Q: What does rSCAN give for hexagonal ZrN (space group #194) (+1.5% biaxial strain in the (0001) plane)?
A: The density of states within about 0.4 eV of the Fermi level is 0.242 states/eV per atom.

Task: estimate the PBE result for monoclinic TiVCo₂Si₂(010) (space group #11) (7.3 Å thick film).
Answer: surface energy 2.8 J/m2

Q: What does PBEsol give for GaAlNP (space group P3m1) (remark: without LO-TO splitting)?
A: The highest zone-center phonon frequency is 682 cm-1.

Q: What does rev-vdW-DF2 give for Sb substituting for Sn in a sheet of HfSnS2Se2 (25% Sb)?
A: The density of states within about 0.4 eV of the Fermi level is 0.177 states/eV per atom.

Q: What does r²SCAN give for FeB-type TiB?
A: The density of states within about 0.4 eV of the Fermi level is 0.488 states/eV per atom.

Task: estimate the SevenNet-0 (machine-learned potential) result for Hf4Zr6AlVN12 (space group C2).
Answer: transverse speed of sound in a polycrystal 3.185 km/s and elastic Debye temperature 470.0 K

Task: estimate the rev-vdW-DF2 result for a neutral interstitial F atom in trigonal TiMoS₂Se₂ (space group #156) (24-atom supercell, elemental reference states).
Answer: formation energy -2.5 eV

Task: estimate the r2SCAN+D3(BJ) result for a sheet of 1T-SnSe2 (space group P-3m1) (2 layers).
Answer: electron affinity 5.3 eV
Experiment gives SnSe2 (P-3m1) an electron affinity of 5.18 eV (n-type).

Task: estimate the r²SCAN result for a neutral vacant Pd site (site 1 of 3) in D023 Pd₃Tl (32-atom supercell, Pd-rich conditions).
Answer: formation energy 1.0 eV

Q: What does PBE give for monoclinic K₃GaP₂ (space group #15)?
A: The mean electron effective mass is 0.33 m_e.

Q: What does PBE give for zinc-blende CdSe(110) (space group #216) (8.8 Å thick film)?
A: The mean distance to the nearest neighbour is 2.630 Å, the distance between the film's outermost nuclei is 6.990 Å and the shortest distance between two atoms is 2.622 Å.

Q: What does PBE give for a 2D form of ZrSSe?
A: The lattice constant a is 3.736 Å, the mean distance to the nearest neighbour is 2.613 Å, the height between the outermost atoms is 3.026 Å and the mean distance from Se to its 3 nearest neighbours is 2.709 Å.

Task: estimate the PBE result for cubic ordered Ta₀.₅Nb₀.₅ (space group #221).
Answer: transverse speed of sound in a polycrystal 1.996 km/s and elastic Debye temperature 255.0 K
Measurements on Ta0.5Nb0.5 (alloy, Im-3m) find a Debye temperature of 261 K.

Task: estimate the PBE result for cubic Pd(111) (space group #225) (13.7 Å thick film).
Answer: mean distance to the nearest neighbour 2.783 Å, distance between the film's outermost nuclei 11.39 Å and shortest distance between two atoms 2.782 Å

Task: estimate the PBE result for a 2D form of Zr₂PtSe₂S₄.
Answer: hole mass (harmonic mean over directions) 0.459 m_e and energy of mixing from Zr3Se2S4 and Pt3Se2S4 as such sheets 77.01 meV/atom

Q: What does revPBE give for a (010)-oriented film of CrMnAs₂ (approximately 12 Å thick, indexed in the ordered unit cell, with Fe on the outermost Cr sites)?
A: The density of states within about 0.2 eV of the Fermi level is 0.673 states/eV per atom, the spin polarisation near the Fermi level is -18.11 % and the largest spin moment on one atom is 2.325 μB.

Q: What does PBEsol give for orthorhombic WFeCo₂P₂ (space group #31)?
A: The density of states within about 0.4 eV of the Fermi level is 0.770 states/eV per atom, the spin polarisation near the Fermi level is -7.84 % and the largest spin moment on one atom is 1.727 μB.

Task: estimate the PBEsol result for tetragonal ordered Nb₀.₅Ta₀.₅C(110) (space group #123) (6.7 Å thick film).
Answer: work function 3.6 eV

Q: What does LDA give for Hf4C3N (space group Pm-3m)?
A: The density is 13.46 g/cm³, the mean distance to the nearest neighbour is 2.275 Å, the lattice constant a is 4.551 Å, the mean distance from N to its 6 nearest neighbours is 2.275 Å and the mean distance from C to its 6 nearest neighbours is 2.275 Å.

Q: What does revTPSS give for a neutral vacant Mg site in pyrite-type MgO₂ (supercell of 24 atoms)?
A: The net spin moment of the cell is 2 μB and the largest spin moment on one atom is 0.174 μB.

Task: estimate the HSE06+D4 result for monoclinic ordered Mg₀.₆Zn₀.₄O(100) (space group #12) (8.6 Å thick film).
Answer: calculated band gap 0.5 eV

Q: What does PBEsol give for rhombohedral Ba₄Ti₃SnO₁₂ (space group #160) (remark: doubtful: it includes the strain energy of another functional's geometry)?
A: The energy of mixing from BaTiO3 and BaSnO3 in the R3m structure is -3.916 meV/atom.

Q: What does PBEsol give for the (10-10) surface plane of nickeline (NiAs) (space group #194) (9.4 Å thick film)?
A: The work function is 4.9 eV.

Q: What does PBE give for a N-on-O substitution in tetragonal MgO (space group #139) (+0.8% (001) epitaxial strain, dopant fraction 1/27)?
A: The net spin moment of the cell is 1 μB and the largest spin moment on one atom is 0.534 μB.